DFT results

ZnMn2Se4 (Fd-3m) was studied in PW91 (remark: doubtful: it includes the strain energy of another functional's geometry), where its heat of formation equals -0.48 eV per atom.
Within PBE0, Ge substituting for B in cristobalite-type BPO4 (I-4) (1 in 5) is found to have a theoretical largest energy gap near the Fermi level of 4.275 eV, a theoretical highest occupied to lowest unoccupied eigenvalue gap of 2.361 eV, a cell spin magnetic moment of 1 μ_B and a largest atomic spin magnetic moment of 0.326 μ_B.
Within DFT-PBE, a slab cut parallel to the (110) plane of niobium (thickness of about 9 Å, with substitution of the outermost Nb by Au) is found to have a N(E) within ~0.2 eV of E_F of 0.914 states/eV per atom.
Within DFT (LDA), the (112̄0) face of Hg₂STe (R3m, No. 160) (4.4 Å thick film) is found to have an IP of 5.35 eV.